DFT results

formula; symmetry; case; functional; remark; result
GaAs(110) + 4.4 H/nm² (adsorbed on the bare surface); -; removal of one surface atom as GaH3(g), periodic surface cell, 1.35 nm² in area; rev-vdW-DF2//r2SCAN+rVV10; "not checked against measurements; an upper bound"; energy of removal at the most favourable site found, using surface ligands where any are needed 3.64 eV
monoclinic InGaZnO4; #10; Ga_{Zn}–V_{In} pair, cation-ordered model, 6-fold O-coordinated In site, mean neighbour distance 2.19 Å, spin moment 1 μB at charge +1 and 2 μB at charge 0, higher-energy local minimum at charge +1; DD-r2SCAN; "may be a broken-symmetry spin state; one charge is never the lowest (negative U); the same atoms are lower as another defect; such values missed their lab check"; spectral width of the emission at T = 0 K (e⁻ capture, initial q = +1) 0.51 eV
baddeleyite-type HfO2; -; Lu_{Hf}–Sn_{Hf} pair, charge 0, spin 1/2, about C1 symmetry, nucleus: O with 3 Hf at 2.04 to 2.13 Å, 2.79 Å from the atom with the most spin; DD-PBE0 on HSE06 geometries; -; "¹⁷O A_iso -2.94 MHz; anisotropic part b of the ¹⁷O hyperfine interaction (A∥ = a_iso + 2b) -3.76 MHz; ¹⁷O C_Q 0.75 MHz; atomic spin population (Voronoi partitioning) 0.020 electrons"
OsAl; Pm-3m; Y migration by the vacancy mechanism, on Os's site, paired with a vacancy of Os; optB86b-vdW on r2SCAN geometries; "not checked against measurements; an upper bound; activation energies built on it missed their lab check"; "migration barrier in all three dimensions 2.66 eV; energy of the highest solute–vacancy exchange transition state above the lowest-energy solute–vacancy pair 0.98 eV"
Bi at the Cu Σ11 (332) symmetric tilt GB with [1-10] tilt axis (fcc); -; replacing Cu at the most compressed boundary site, coverage of one solute atom per 1.20 nm²; r²SCAN; this method missed its lab check; segregation energy ΔE_seg from a bulk Cu substitutional site (negative if bound) -0.15 eV
InP(110) + 10.9 Br/nm² (adsorbed on the bare surface); -; periodic surface cell, 1.47 nm² in area; RPBE//r2SCAN+rVV10; "a rebuilt layer, which a real surface needn't reach; r2SCAN+rVV10 missed its lab check on level shifts"; ΔV_vac relative to the unmodified surface, referenced to the bulk-like potential in the slab interior 1.27 eV
β-Si3N4(0001) with 6.0 NH2 and 6.0 NH per nm²; -; "reaction N-H* + N-Sn(NMe2)3* → (N)2Sn(NMe2)2* + HNMe2 (later ligand exchange; following N-H* + Sn(NMe2)4 → N-Sn(NMe2)3* + HNMe2; the grafted Sn is bonded to one NH of the surface), 1.50 nm² cell"; rev-vdW-DF2//r2SCAN+rVV10; "r2SCAN+rVV10 missed its lab check on barriers; may be largely strain"; "energy barrier 1.09 eV; reverse energy barrier from the product state before desorption 0.86 eV"
Cl migration (inward) at PtSi(011) (Si termination); -; axes b < a < c, 1.3 Cl atoms/nm², from its most stable site on the surface to that 2.37 to 4.73 Å deep; BEEF-vdW on rescaled rev-vdW-DF2 geometries; "not checked against measurements; the saddle leads to a state with a displaced host atom"; effective barrier for the overall process, ZPE not included 6.81 eV
non-crystalline Ga-Zn oxide of metal composition Ga:Zn = 1:5; -; "Ga atom (neighbours O at 1.84, 1.85 and 1.86 Å; H at 1.62 Å; nearest metal Zn at 3.02 Å; 1.62 Å from the defect) at an O vacancy holding two H (charge +2; as one H on metal and a hydroxyl; the missing O was bonded to 2 Ga and 1 Zn; nearest metals Ga at 1.7 Å, Zn at 2.0 Å, Ga at 2.9 Å, Zn at 3.0 Å and Ga at 3.3 Å)"; LAK on r2SCAN geometries; "such values missed their lab check; a learned potential made the glass"; "⁷¹Ga quadrupolar coupling constant C_Q 7.9 MHz; quadrupolar asymmetry parameter η_Q 0.63"
zircon-type ZrSiO4; -; point defect Au_{Zr}; DD-RSH-CAM; -; "minimum Au–O interatomic distance in charge state +3 1.90 Å; Au displacement from the ideal lattice site, charge state +3 0.46 Å; minimum Au–O interatomic distance in charge state +2 1.99 Å; Au displacement from the ideal lattice site, charge state +2 0.49 Å; minimum Au–O interatomic distance in charge state 0 1.99 Å; Au displacement from the ideal lattice site, charge state 0 0.38 Å"
cubic CoSi; #198; self-supporting film (orientation (111), thickness 1.77 nm), 28-atomic-layer slab, asymmetrically terminated, top ending in Co and truncated 0.71 Å above the next Si layer; PBEsol on rescaled r2SCAN geometries; not checked against measurements; "excess energy with respect to bulk at 0 K 0.201 eV atom⁻¹; excess energy normalized by the nominal surface area at 0 K 2.71 J/m²"
amorphous In-Ga oxide (In:Ga = 1:5); -; "O atom (bonded to 2 In and 1 Ga; 3.14 Å from the defect) at an O vacancy (charge 0; the missing O was bonded to 1 In and 2 Ga; nearest metals In at 1.8 Å, Ga at 1.8 Å, Ga at 3.0 Å, Ga at 3.1 Å and Ga at 3.5 Å)"; HSE06 on r2SCAN geometries; "such values missed their lab check; a learned potential made the glass"; ¹⁷O NMR quadrupolar coupling parameter C_Q -3.91 MHz
ordered Hf0.5Zr0.5O2; #7; point defect Ta_{Hf}, net magnetization 1 μB (q = -2), 0 μB (q = -3); r²SCAN; "one charge is never the lowest (negative U); this method missed its lab check"; "(2-/3-) defect level above the top of the valence band 4.26 eV; (2-/3-) defect level below the bottom of the conduction band 0.21 eV"
slab model of the tetragonal ZrO2 (100) surface (P42/nmc, free-standing, 8 cation layers); -; (a, b, c) = (3.6, 3.6, 5.2) Å for indexing, bare slab in a (2 × 1) simulation cell; r2SCAN+rVV10; "not checked against measurements; it may have no barrier to the lower form; only metastable"; "surface excess stress parallel to the cell edge of length 10.41 Å (positive values indicate tension) 0.48 N/m; surface stress f_⊥ (perpendicular to the 10.41 Å cell edge, positive for tension) 6.88 N/m; magnitude of the shear component of the surface stress along the 10.41 Å axis 0.06 N/m"
reaction RhF6* → RhF5* + F* on Si-terminated MnP-type RhSi(011) (axes b < a < c) precovered with 3.8 N(CH3)2 per nm²; -; slab area 1.58 × 10⁻¹⁴ cm² per cell; harmonic transition-state theory on rev-vdW-DF2; "this method missed its lab check on clean surfaces' barriers; the layer rearranges into a higher form than its reference, and a lower one may exist; any barrier to entering the layer is left out; may be too fast, as any rise to the separated fragments isn't counted"; base-10 logarithm of the reaction probability per incident gas molecule at 300 °C, if not blocked by the layer 0.0
non-crystalline In-Zn oxide of metal composition In:Zn = 1:3; -; "O atom (neighbours Zn at 1.89 Å (which has 3 O), Zn at 2.07 Å (4 O), In at 2.17 Å (6 O), In at 2.26 Å (5 O); 2.56 Å from the defect) at an O vacancy (charge +2; the missing O was bonded to 1 In and 3 Zn; nearest metals Zn at 2.2 Å, Zn at 2.2 Å, In at 2.6 Å, Zn at 2.6 Å and Zn at 3.5 Å)"; r2SCAN with a full core hole; "such values missed their lab check; a learned potential made the glass"; "O K-edge onset energy relative to that of the same atom in the defect-free cell 0.02 eV; E_centroid(with defect) − E_centroid(without defect) for the same atom's O K-edge absorption 0.22 eV"
hydroxylated α-Al2O3(0001), with 15.3 bridging OH per nm²; -; "band of the bend of OH bonded to three Al (the higher in wavenumber of 2 such; one mode per cell) at the reacting site after the step O-SiMe3* + Al2Me6 → O-Al2Me5* + SiMe4 (earlier: SiMe3(NMe2) binds at O-H and loses NMe2 as HNMe2), 1.4 nm² cell"; rev-vdW-DF2; "such values missed their lab check in r2SCAN+rVV10; the product may have lower forms"; band position (harmonic approximation) 1254 cm⁻¹
magnesium and tin co-doped AlN, rocksalt phase, at 16.7% and 16.7% of the cation sites, respectively; -; cell and ions relaxed to zero stress, single Al32Mg8Sn8N48 SQS cell; LDA; not checked against measurements; lattice parameter a 4.163 Å
Ru(0001) with no preadsorbed species; -; band of the W-F stretch of F bonded to W (one mode per cell) at the reacting site before the step WF5* → WF4* + F* (earlier: WF6 dissociates at its bond to F), computational cell 1.0 nm² in area; GGA-PBEsol; not checked against measurements; IR intensity per cell with the field normal to the surface 52 km/mol
CuAu-I ordered In0.5Ga0.5As; -; Si_{Ga}–V_{As} pair, In and Ga in alternate (001) planes (the real alloy is mostly random), charge 0, Cs symmetry, local vibrational mode: the 2nd highest of 3; r²SCAN; -; "mode kinetic energy fraction on the defect Si 0.70; fraction of the mode's kinetic energy on an As atom 2.48 Å from the defect's Si (larger fraction of 2 such atoms) 0.13; kinetic energy distribution (KED) fraction for the more weakly contributing of 2 As atoms located 2.48 Å from the defect Si 0.13; polar angle θ of the displacement relative to c (defect Si) 89 degrees"
GaMe3 adsorbed on bare InAs(110); -; coverage 0.64 per nm², intact; r2SCAN+rVV10; this method missed its lab check; adsorption energy E_ads (negative = exothermic) -1.07 eV
non-crystalline In-Ga oxide of metal composition In:Ga = 1:2; -; "O atom (bonded to 1 In and 2 Ga; 3.99 Å from the defect) at an O vacancy (charge +2; the missing O was bonded to 3 Ga; nearest metals Ga at 1.9 Å, Ga at 2.1 Å, Ga at 2.4 Å, Ga at 3.1 Å and In at 3.3 Å)"; LAK on r2SCAN geometries; "such values missed their lab check; a learned potential made the glass"; ¹⁷O NMR quadrupolar coupling parameter C_Q 4.40 MHz
hydroxylated hexagonal La2O3(0001), with 10.0 OH per nm²; -; "C atom (in C2H3O2; bonded to 3 H and C) of reacted acetic acid (split into C2H3O2 (on La) and H (on O)), coverage 0.83 per nm²"; r2SCAN on r2SCAN+rVV10 geometries; "one of several forms of this termination; the surface is metastable, as it has a lower form; other products may be lower"; Bader atomic charge q(C) in the electronic ground state -0.08 e
Sn substituting for Al at the coincidence interface of Al-terminated θ-CuAl2(001) with two sheets of graphene; -; one solute atom per 1.08 nm², matched at 3:20 surface cells, rotated by 15°, graphene strained by 3.5% and -0.4%; r2SCAN+rVV10; "not checked against measurements; an idealized interface, with no sites tried inside the graphene"; lowest segregation energy, referenced to a substitutional site in bulk CuAl2 (negative values favour segregation) -0.75 eV